Y4AlGaN6 in C2/m by DFT-r2SCAN -> average nearest-neighbor distance around Al (CN = 6) 2.202 Å, average nearest-neighbor distance around Ga (CN = 6) 2.356 Å
AlPt₂Ge in Pmc2₁ by DFT-PBEsol -> average nearest-neighbor distance around Al (CN = 6) 2.560 Å
ZnAlGaO4 in Imma by DFT-r2SCAN -> average nearest-neighbor distance around Al (CN = 6) 1.923 Å